Computed values

r²SCAN+rVV10 run on GeSe in Pnnm finished: magnetic moment = 0.00 μB per atom
r²SCAN+rVV10 run on BaHg2Te3 in P-62m finished: magnetic moment = 0.00 μB per atom
r2SCAN meta-GGA run on Co-Zn-Al compound CoZn₂Al₆ in #139 finished: magnetic moment = 0.00 μB per atom
r2SCAN meta-GGA run on Cs₄NbInP₄ (cesium niobium indium phosphide) in #18 finished: magnetic moment = 0.00 μB per atom